With RPBE//r2SCAN+rVV10, we obtain for the reaction SiH4(g) + H* → SiH3* + H2(g) (exchange with a surface group; the molecule's Si atom gives one of its own H atoms to the leaving group, and takes the surface's) at a surface Ge atom on H-terminated Ge(001)-(2×1) (surface cell area 2.56 nm²) (remark: not checked against measurements) an adsorption energy prior to reaction, negative for binding of 0.17 eV, an overall reaction energy, from separated reactants to separated products of -0.12 eV, a ΔE$_{rxn}$ from the separated reactants to the adsorbed products, prior to desorption of -0.04 eV and a desorption energy E$_{des}$ (gaseous product) of -0.08 eV.